Ga diffusion along the Σ11 [1-10] symmetric tilt boundary with a (113) boundary plane in fcc Cu was studied in RPBE (remark: the same calculation in r2SCAN missed its lab check), where its excess energy of Ga on a substitutional site over the most favorable Ga configuration there equals 0.00 eV, its relative stability of the Ga_Cu–V_Cu pair (energy above the most stable Ga state there) equals 0.75 eV and its relative energy of the Ga interstitial or interstitialcy, referenced to the most stable Ga state there equals 1.78 eV.